[r²SCAN] tetragonal SrLa2S2F4 in I4/mmm: highest phonon frequency = 394 cm-1, highest longitudinal phonon frequency at gamma = 393 cm-1, mean phonon frequency = 203 cm-1, Debye temperature of the mean phonon frequency = 390 K, widest phonon gap = 0 cm-1, zero point energy = 37.8 meV/atom
[r²SCAN] cubic Ba2LaAsO6 in Fm-3m: highest phonon frequency = 737 cm-1, mean phonon frequency = 298 cm-1, Debye temperature of the mean phonon frequency = 571 K, widest phonon gap = 83 cm-1, zero point energy = 55.4 meV/atom, isochoric specific heat at 298 K = 0.348 J/(g K)